O vacancy with added H near the interface of SiO2 on the polar faces of 4H-SiC (model 3), 0.8 Å into the amorphous SiO$_2$ from interface 1, the Si face (0001) of 4H-SiC against SiO$_2$ | HISS (remark: one site in one model; its depth differs with its charge; the same calculation in HSE06 missed its lab check) | (+1/0) charge transition level above the VBM of 4H-SiC 2.17 eV | (0/-1) charge transition level above the VBM of 4H-SiC 3.34 eV